| formula | symmetry | system | theory | remark | result |
|---|---|---|---|---|---|
| rhombohedral lithium azide (LiN3) | R-3m, rhombohedral | shear strain of +2.25% between the [0001] and [1-100] directions | SCAN+rVV10 | - | theoretical smallest direct gap 4.402 eV |
| Cd3Zn4S3Te4 | R3m | - | Stillinger-Weber (force field) | - | elastic constant C44 24.28 GPa; Poisson's ratio (Hill average) 0.323; longitudinal speed of sound in a polycrystal 4.386 km/s; transverse speed of sound in a polycrystal 2.245 km/s; elastic Debye temperature 251.3 K |
| tetragonal thallium monotelluride (TlTe) | I4/mcm, tetragonal | constrained to the TlSe lattice | HSE06 hybrid DFT | - | theoretical band gap 0.00 eV |
| InSbSeTe2 | R3m | at 2 GPa | r2SCAN+D3(BJ) | - | volume 28.5 Å³ per atom |
| orthorhombic Ca4BiTe2Br | Cmme, orthorhombic | - | DFT-LDA | doubtful: it includes the strain energy of another functional's geometry | energy relative to the I4/mmm order 16.04 meV/atom |
| monoclinic strontium molybdenum oxide (Sr3MoO6) | C2/m, monoclinic | at 5 GPa | CAM-B3LYP | - | onset of strong absorption (10 per μm) 7.309 eV; reflectance at 589 nm 9.293 %; refractive index at 589 nm 1.877; extinction coefficient at 589 nm 0.000; refractive index at 193 nm 2.236; extinction coefficient at 193 nm 0.000 |
| rhombohedral IrNiGe2Si2 | R-3m, rhombohedral | - | DFT (PBEsol) | - | energy of formation -0.32 eV per atom |
| trigonal Cr2AsTe6 | P-31m, trigonal | - | SevenNet-l3i5 (machine-learned potential) | doubtful: it relaxed to a cell whose proportions differ from the given one's by over 8% | bulk modulus 19 GPa |
| tetragonal scandium rhodium silver boride (Sc2Rh4Ag2B) | I4/mmm, tetragonal | constrained to the Sc2Rh4Cu2B lattice | r2SCAN meta-GGA | - | mean distance to the nearest neighbour 2.187 Å; mean distance from the Ag site to its first shell of neighbours 2.057 Å |
| BaZn2Bi2 | I4/mmm | - | r2SCAN meta-GGA | - | energy of formation -0.45 eV per atom |
| triclinic strontium calcium indium arsenide (SrCa2In2As4) | P-1, triclinic | C2/m site ordering | DFT (PBEsol) | - | lattice constant a 4.254 Å; lattice constant b 7.422 Å; lattice constant c 8.692 Å; density 4.541 g/cm³; mean distance to the nearest neighbour 2.732 Å |
| tetragonal Nb-W compound Nb7W | I4/mmm, tetragonal | - | PET-OMat-S (machine-learned potential) | - | energy of formation 0.00 eV per atom |
| rhombohedral gadolinium nickel aluminum germanide (GdNiAl4Ge2) | R-3m, rhombohedral | - | optPBE-vdW | doubtful: it includes the strain energy of another functional's geometry | energy of formation -0.53 eV per atom |
| monoclinic Ti-Fe-Co compound Ti3Fe2Co | Cm, monoclinic | - | MACE-MPA-0 (machine-learned potential) | - | energy of formation -0.21 eV per atom |
| Mg3Ag4Al | I4/mmm | - | DFT (PBEsol) | without LO-TO splitting | top optical phonon 262 cm⁻¹ |
| Zr5In | Cmmm | - | DFT (PBEsol) | - | density 7.222 g/cm³; mean distance to the nearest neighbour 3.104 Å; lattice constant a 4.405 Å; lattice constant b 13.62 Å; lattice constant c 4.376 Å; mean distance from the Zr site to its 12 nearest neighbours 3.141 Å |